Simulation summary

Task: estimate the r²SCAN result for the (10-10) surface of Os in P63/mmc (ending in Os over Os).
Answer: surface energy 3.70 J/m2

Task: estimate the r²SCAN+rVV10 result for the (010) face of barium lanthanum bismuth sulfide BaLaBi$_{2}$S$_{6}$ in P2$_{1}$/c (2 S termination above LaBi, from the bulk band edges).
Answer: electron affinity 4.08 eV

Task: estimate the r²SCAN result for S on O's site next to Si on Ga's site in β-Ga2O3 in C2/m.
Answer: binding energy (positive if they attract) (S_O(+2) + Si_Ga(+1) → S_O–Si_Ga(+3)) -1.23 eV and binding energy (positive if they attract) (S_O(0) + Si_Ga(+1) → S_O–Si_Ga(+1)) -0.48 eV

Q: What does r²SCAN with HSE06 band edges give for a Ti-site vacancy (V$_\text{Ti}$) in rutile (TiO$_{2}$) (at the chemical potential limit most favorable to the defect)?
A: The formation energy with Fermi level in mid gap is 2.92 eV.

Q: What does r²SCAN+rVV10 give for the (101) surface of Zn2SnSe4 in I-42m (ending in Se over Zn)?
A: The surface energy is 0.45 J/m2.

Task: estimate the r²SCAN+U result for the (111) surface of Y2MgVO6 in P21/c (ending in 3 O over O, from the bulk band edges).
Answer: electron affinity 4.00 eV

Q: What does r²SCAN give for the (100) face of YCoGa intermetallic in Pnma (Y termination above Co)?
A: The tensile surface stress averaged over directions is 1.3 N/m.

Task: estimate the r²SCAN result for Au2(Se2O5)(SeO3)2 in C2/c.
Answer: energy of formation -0.57 eV/atom

Q: What does r²SCAN+rVV10 give for the cesium rubidium lutetium chloride Cs$_{2}$RbLuCl$_{6}$ in Fm-3m?
A: The energy above hull is 33 meV/atom, the cohesive energy is 3.98 eV/atom and the density is 3.49 g/cm³.

Q: What does r²SCAN+rVV10 with HSE06 band edges give for a N atom occupying a S lattice site (N$_\text{S}$) in Ga$_{2}$TeS$_{2}$ in Cc (position 4a, x/a = 0.03, y/b = 0.41, z/c = 0.11) (remark: further charges may be stable)?
A: The unpaired electrons (charge 0) is 1 and the unpaired electrons (charge -1) is 0.00.

Task: estimate the HSE result for an Al atom occupying a B lattice site complexed with a N-site vacancy (Al$_\text{B}$–V$_\text{N}$) in h-BN in P6$_{3}$/mmc (remark: Al_B–v_N(-1) has rearranged away from the named sites; shallow levels aren't counted).
Answer: lowest stable charge -1 e

Q: What does r²SCAN+U give for the bismuth manganese oxide Bi$_{12}$MnO$_{20}$ in C2?
A: The sizes of spin moments (with spin-orbit coupling, Mn) is 2.37 μB and the net spin moment (with spin-orbit coupling) is 2.99 μB per formula unit.

Task: estimate the HSE result for the (10-1) surface of CaLaCrWO6 in Pc (ending in half a plane of O over 2 O, O, CaLaCrW, O and 2 O, from the bulk band edges).
Answer: ionization energy 4.20 eV

Task: estimate the r²SCAN with HSE06 band edges result for In on the S site (In$_\text{S}$) in gold indium sulfide AuInS in P2$_{1}$/c (remark: further charges may be stable).
Answer: unpaired electrons (charge +3) 0.00, unpaired electrons (charge +2) 1, unpaired electrons (charge +1) 0.00, unpaired electrons (charge 0) 1 and unpaired electrons (charge -1) 0.00

Task: estimate the r²SCAN with HSE06 band edges result for a Ni atom occupying a Zn lattice site (Ni$_\text{Zn}$) in Cu$_{2}$ZnSiTeS$_{3}$ in Cm (remark: further charges may be stable).
Answer: zero phonon line (hole capture at charge -1) 0.98 eV, relaxation energy (hole capture at charge -1) 0.13 eV, emission peak if radiative (hole capture at charge -1) 0.85 eV and emission width at 300 K (hole capture at charge -1) 0.19 eV

Q: What does r²SCAN give for the (100) surface of Ti7NbN8 in Fm-3m (ending in Ti4N4 over Ti3NbN4)?
A: The work function is 2.85 eV.

Q: What does r²SCAN+rVV10 give for the (100) face of Sr$_{8}$N$_{4}$S in F-43m (2 Sr termination above 2 N)?
A: The surface energy is 0.53 J/m2.

Task: estimate the r²SCAN with HSE06 band edges result for a La atom occupying a Sr lattice site (La$_\text{Sr}$) in double perovskite Sr$_{2}$DyNbO$_{6}$ (at the chemical potential limit most favorable to the defect) (remark: further charges may be stable).
Answer: formation energy with Fermi level in mid gap -1.63 eV

Task: estimate the r²SCAN result for the (111) surface of PdSb2 in Pa-3 (ending in 3 Sb over Sb).
Answer: work function 4.49 eV

Q: What does RPA+ on HSE06's orbitals give for diffusion of interstitial N in cadmium telluride CdTe (charge state 0, unpaired electrons: 1) (remark: The search reached its limit of time before it had tried every likely hop, so a lower path is likelier than usual; this method missed its lab check)?
A: The migration barrier (in all three dimensions) is 0.92 eV.

Task: estimate the r²SCAN result for the (101) face of LaZn$_{2}$PN$_{4}$ in I-42m (half a layer of La termination above N).
Answer: surface energy 1.57 J/m2

Q: What does r²SCAN with HSE06 band edges give for a Cl atom occupying an O lattice site (Cl$_\text{O}$) in magnesium tin oxide Mg$_{6}$SnO$_{8}$ in Fm-3m (crystallographic site 24e, x/a = 0.24, y/b = 0, z/c = 0) (remark: further charges may be stable; The perfect crystal gains by a distortion that a defect or a carrier set off in another calculation, so it is probably unstable at 0 K, and these numbers are for the undistorted form)?
A: The unpaired electrons (charge +1) is 0.00 and the unpaired electrons (charge 0) is 1.

Q: What does r²SCAN give for the (21-34) face of gadolinium scandium oxide Gd$_{3}$ScO$_{6}$ in R-3 (GdO termination above GdO and O)?
A: The surface energy is 1.26 J/m2.

Task: estimate the r²SCAN result for the (110) face of ordered Mg$_{0.25}$Zn$_{0.75}$Se in I-42m (Zn$_{2}$Se$_{2}$ termination above MgZnSe$_{2}$, from the bulk band edges).
Answer: electron affinity 4.06 eV

Q: What does r²SCAN give for a neutral Ti-site vacancy (V$_\text{Ti}$) in δ′-Ti$_{2}$N in I4$_{1}$/amd (in the titanium-rich limit)?
A: The defect formation energy is 3.76 eV.

Q: What does r²SCAN with HSE06 band edges give for a F atom occupying an O lattice site (F$_\text{O}$) in ordered In$_{1.5}$Ga$_{0.5}$O$_{3}$ in R-3 (18f (0.02, 0.2, 0.4), growth conditions giving the lowest defect formation energy)?
A: The formation energy with Fermi level at valence band top (charge +1) is -2.96 eV and the formation energy with Fermi level at valence band top (charge 0) is 0.01 eV.

Task: estimate the r²SCAN+rVV10 result for Bi$_{3}$SbSe$_{6}$ in P2$_{1}$/m.
Answer: volume 29.2 Å³/atom

Task: estimate the r²SCAN+rVV10 result for the (001) face of C$_{9}$H$_{11}$Cd$_{2}$NO$_{13}$ in P-1 (half a layer of H termination above H$_{2}$O, from the bulk band edges).
Answer: ionization energy 6.29 eV

Q: What does r²SCAN+rVV10 give for the dilute limit of Al doping in ordered InSb$_{0.5}$As$_{0.5}$ in P-4m2 (remark: it replaces In; with a chemical potential of -0.4 eV for the replaced atom)?
A: The heat of solution from its element is -0.60 eV.

Task: estimate the r²SCAN with HSE06 band edges result for an In-site vacancy (V$_\text{In}$) in ordered In$_{0.125}$Ga$_{0.875}$As in F-43m (at the chemical potential limit most favorable to the defect).
Answer: formation energy with Fermi level at valence band top (charge -2) 3.50 eV and formation energy with Fermi level at valence band top (charge -3) 4.18 eV

Q: What does r²SCAN with HSE06 band edges give for La on Sr's site in Sr2GaGeN in P21/m (site 2e at 0.2 0.25 0.97, in the growth that favours it most)?
A: The formation energy with Fermi level in mid gap is 0.02 eV.

Task: estimate the HSE result for an interstitial H atom (H$_\text{i}$) in 21R-SiC.
Answer: transition level above valence band (+1/-1) 1.83 eV and transition level below conduction band (+1/-1) 0.91 eV